{"compound": "uncoated beta-Mo₂N(001)", "system": "ordered monolayer of the phosphonic acid C12H27O3P (R-PO(OH)2 → RPO3H* + ½ H2, R = dodecyl), coverage 3.69 molecules nm⁻², 2 per surface cell", "method": "rev-vdW-DF2", "remark": "r2SCAN+rVV10's magnetism here may be an artefact; protons moved, so the layer isn't quite the equation's product", "tail gauche bond count [per cell]": 0, "average number of bonds to the surface [per molecule]": 3, "average O(molecule)–Mo(surface) bond distance [Å]": 2.17}
{"compound": "In–N bond cleavage in InF₂(H₂O)-NHIn(OH)₂(H₂O) (a cluster model of InN) by HF in aqueous solution", "system": "1 M etchant, 3 more waters treated explicitly, bond from the metal to the incoming group forms first", "method": "r2SCAN-D4/SMD//B3LYP-D4", "remark": "this method missed its lab check; includes the metal's uptake of water; the metal may hold too few waters; forms with a further bridge, which can be much lower, were left out", "reactant-complex free energy at 25 °C, referenced to the free reactants [kJ/mol]": -81.6, "Gibbs energy of activation Δ‡G for TS1 measured from the isolated reactants (formation of the In-F bond, 25 °C) [kJ/mol]": -55.7, "ΔG of the intermediate vs. separated reactants (bond intact, new ligand other than H2O on the metal, 25 °C) [kJ/mol]": -93.6, "free energy at 25 °C of the transition state TS2 for In–N cleavage with 2-fold H transfer relative to the reactants at infinite separation [kJ/mol]": -23.3, "Gibbs free energy of the product complex relative to the separated reactants at 25 °C [kJ/mol]": -104.1}
{"compound": "CuI", "space_group": "F-43m", "system": "tensile axis ∥ [100], all other σ_ij = 0", "method": "r2SCAN", "remark": "past the first instability in r2SCAN", "volume change at 60% tensile strain [%]": 28.8, "volume change at 62.5% tensile strain [%]": 30.7, "volume change at 65% tensile strain [%]": 32.8, "volume change at 67.5% tensile strain [%]": 34.4, "volume change at 70% tensile strain [%]": 35.8}
{"compound": "amorphous Ga-Zn oxide (Ga:Zn = 1:2)", "system": "O atom (bonded to 2 Ga and 2 Zn; 2.68 Å from the defect) at interstitial H (charge +1; as a hydroxyl; nearest metals Zn at 2.4 Å, Ga at 2.4 Å, Zn at 2.5 Å, Zn at 2.7 Å and Ga at 2.9 Å)", "method": "HSE06 on r2SCAN geometries", "remark": "such values missed their lab check; a learned potential made the glass", "¹⁷O quadrupolar coupling constant C_Q [MHz]": 2.74}